Crystal & Symmetry & Case & Theory & Remark & Result \\
\hline
polar orthorhombic (Pca21) ZrO2 with Sn on 6.25% of the cation sites & - & (111) film at +2% biaxial strain, one quasi-random Zr30Sn2O64 cell, single domain, axis 1 the long one and 3 along the polarization as counted from fluorite & r2SCAN meta-GGA & not checked against measurements & piezoelectric constant d33,f of a clamped film (along its normal) -1.73 pm/V \\
the aqueous cleavage of the Sc-O bond of ScCl2(H2O)-OSc(OH)2(H2O) (a cluster model of Sc2O3) by HF2⁻ & - & 3 further explicit waters, etchant at 1 mol/L, a path on which the metal first binds the new group & ωB97M-V/SMD//B3LYP-D4 & this method missed its lab check; includes the metal's uptake of water; the metal may hold too few waters; forms with a further bridge, which can be much lower, were left out & electronic energy of the reactant complex relative to the separated reactants -194.5 kJ/mol; electronic energy of the first transition state relative to the separated reactants (Sc-F forms) -151.2 kJ/mol; electronic energy of the first intermediate relative to the separated reactants (with the bond whole and a new group other than water on the metal) -240.6 kJ/mol; electronic energy of the second transition state relative to the separated reactants (Sc-F forms) -196.0 kJ/mol; electronic energy of the second intermediate relative to the separated reactants (with the bond whole and a new group other than water on the metal) -263.2 kJ/mol; electronic energy of the third transition state relative to the separated reactants (2 H transfers) -208.7 kJ/mol \\
α-cristobalite SiO2(101) with 4.9 single silanols per nm² & - & band of the O-H stretch of OH bonded to Si (one mode per cell) at the reacting site before the step O-MoOCl3* + H → O-MoOCl2* + HCl (earlier: MoOCl4 binds at O-H and loses Cl as HCl), 1.6 nm² cell & r2SCAN+rVV10 & not checked against measurements & infrared intensity (per cell, field normal to the surface) 9.8 km/mol \\
reaction Ru(CH3C(CH)CHC(CH2)CH3)* → Ru* + CH3C(CH)CHC(CH2)CH3* on Ru(10-15) precovered with 13.3 O per nm² & - & 1.35 nm² surface supercell & r2SCAN+rVV10//rev-vdW-DF2 & this method puts whole depositions too far uphill; the layer rearranges into a higher form than its reference, and a lower one may exist; the search may have missed a lower arrangement of the layer & reaction energy (each species adsorbed separately) 0.47 eV \\
β-Si$_{3}$N$_{4}$(0001) with respective NH$_{2}$ and NH surface densities of 6.0 and 6.0 nm⁻² & - & reaction N-H* + N-AlMe(OiPr)* → (N)2Al(OiPr)* + CH4 (later ligand exchange; following N-H* + AlMe2(OiPr) → N-AlMe(OiPr)* + CH4; the grafted Al is bonded to one N and two NH2 of the surface), 1.50 nm² surface cell & r2SCAN+rVV10 & not checked against measurements; other bonds change too & reaction energy (to the separated products) 0.03 eV; reaction energy (to the adsorbed products, before desorption) -0.13 eV; desorption energy of the gaseous product 0.17 eV \\
wurtzite GaN & P63mc & Li on Ga's site next to Sn on Ga's site, in its lowest form at each charge & r2SCAN meta-GGA & not checked against measurements & relaxation volume (charge -1, Fermi level at the valence band top) 6.8 Å³; relaxation volume (charge -1, Fermi level at the conduction band bottom) 1.1 Å³; slope of the formation energy with tensile biaxial strain in the (001) plane (charge -1, Fermi level at the valence band top) -131 meV/%; slope of the formation energy with tensile strain under uniaxial stress along [100] (charge -1, Fermi level at the valence band top, minimum over orientations) -45 meV/%; slope of the formation energy with tensile strain under uniaxial stress along [100] (charge -1, Fermi level at the valence band top, maximum over orientations) -43 meV/% \\
HI adsorbed on Al/Rh-terminated RhAl(110) precovered with 4.9 I per nm² & - & 1.01 nm² cell & optB88-vdW//rev-vdW-DF2 & the same calculation in rev-vdW-DF2 missed its lab check on clean surfaces; an adsorbed state may be short-lived; it binds differently on the clean surface & change in adsorption energy from the clean surface (positive if weaker) 0.27 eV \\
bare Ta(110) & - & ordered monolayer of the alcohol C8H18O (R-OH → RO* + ½ H2, R = octyl), 4.35 molecules per nm², 1 per cell & rev-vdW-DF2 & not checked against measurements & reaction energy per molecule (from the uncoated surface and the gas, negative if favourable) -2.80 eV; reaction energy per area (from the uncoated surface and the gas, negative if favourable) -12.1 eV/nm²; work function of the uncoated surface 5.03 eV \\